Calculated properties

Cd₂SbAs₃ (C2) / r2SCAN+rVV10 / ΔE_f: -0.10 eV/atom
silicon phosphide (P3̄m1), carriers: holes / a thermal average over PBEsol's bands (fitted to HSE06's) / hole conductivity effective mass (HSE06 bands): 0.531 m_e
SrHfV₂O₈ (P1̄) / r²SCAN / modulus of elasticity in shear: 49 GPa / elastic modulus: 128 GPa
Ba₃LaO₄ (C2/m) / r²SCAN / ρ_calc: 6.40 g/cm3 / formation energy ΔE_cp relative to the most competing phases: 25 meV per atom / E_coh per atom: 5.54 eV/atom / DOS at E_F: 0.23 per eV per atom
Au₅Sn₆ (C2/m) / r2SCAN, with independent particles / extinction coefficient k of the film at 248 nm: 2.00 / real part of the film's complex refractive index at 248 nm: 0.84
ScSe₂S (Cmcm) / r2SCAN+rVV10, from the Fermi surface / mean free-carrier plasma frequency ω_pl: 7.33 eV
MnSnGeO₆ (P4₂nm) / r2SCAN+U / average volume per atom: 10.2 A^3/atom
MgBe₄Se₅ (I4̄), element: Mg / r2SCAN+rVV10, harmonic / RMS displacement of Mg along one axis at 298 K (r2SCAN): 0.102 Å
BaBi₂O₄ (P1̄) / r2SCAN+rVV10 / net magnetization: 0.00 μB per atom
Mg₂HfZr₃N₆ (P3m1) / r2SCAN, from the optical spectrum / Drude plasma energy ħω_p: 3.57 eV
Y₃ScO₆ (R3̄) / r2SCAN0 (remark: without LO-TO splitting) / highest optical phonon frequency at Γ: 656 cm-1
Ni2MnCl6 (P-3m1) / r2SCAN+U+rVV10 (remark: the magnetic order is undecided) / largest local moment: 4.46 μB / μ_0M: 0.00 T / E(lowest non-FM order) − E(FM): -1 meV per magnetic atom
CdGa₄ON₄ (R3m) / r²SCAN / ε_elec from r2SCAN: 5.63
MnFe₃O₅ (Cmcm) / Boltzmann equation in r2SCAN+U (remark: without scattering by spins) / ratio of κ_ph along the most conductive direction to that along the least conductive (300 K, Boltzmann equation, r²SCAN+U): 1.86 / r2SCAN+U BTE phonon thermal conductivity κ_ph in the direction of poorest heat conduction at 300 K: 3.74 W m⁻¹ K⁻¹ / average lattice thermal conductivity at 300 K (r2SCAN+U): 5.10 W m⁻¹ K⁻¹
wurtzite aluminum antimonide, temperature: 300, bands: hse06, carriers: holes, doping: 19 / AMSET (r2SCAN's bands fitted to HSE06's, with spin-orbit coupling) / p-type Seebeck coefficient S (10¹⁹ cm⁻³, 300 K, AMSET): 201 μV K⁻¹ / AMSET-calculated p-type power factor maximized over carrier concentration at 300 K: 22.1 μW/(cm K²) / maximum p-type power factor along the best axis at 300 K from AMSET: 22.0 μW/(cm K²) / AMSET p-type PF_best/PF_worst at 300 K and the optimal doping for the best axis: 1.0 / figure of merit zT at 300 K and optimal hole doping, using an assumed value of κ_l: 0.30
Ta₂Tl₂CS₂ (R3̄m), wavelength: 633, thickness: 10 / r²SCAN / minimum plasma energy over polarizations: 2.49 eV / middle principal plasma frequency normalised by the highest: 1 / reflectance R at λ = 633 nm: 60 % / quasi-static Q_LSPR (−ε_1/ε_2) at 633 nm: 0.39 / CIE 1976 lightness (L*): 77 / a* value: 5